{"formula": "TiCaB4C4", "sg": "P4/m, #83", "case": "-1% biaxial strain parallel to (001)", "xc": "GGA-PBEsol", "density of states within about 0.2 eV of the Fermi level [states/eV per atom]": 0.133, "energy relative to the unstrained cell [meV/atom]": 4.973, "mean in-plane stress, positive in tension [GPa]": -8.419}
{"formula": "CdI2-type vanadium ditelluride", "xc": "vdW-DF-cx", "density of states within about 0.2 eV of the Fermi level [states/eV per atom]": 0.679, "mean Fermi velocity [10⁵ m/s]": 3.128, "spin polarisation near the Fermi level [%]": 5.76, "largest spin moment on one atom [μB]": 0.842}
{"formula": "BiAuLi2", "sg": "F-43m, #216", "xc": "GGA-PBE", "density of states within about 0.2 eV of the Fermi level [states/eV per atom]": 0.123}
{"formula": "rock-salt LaSe", "sg": "Fm-3m", "xc": "r²SCAN", "density of states within about 0.2 eV of the Fermi level [states/eV per atom]": 0.592, "mean Fermi velocity [10⁵ m/s]": 7.019}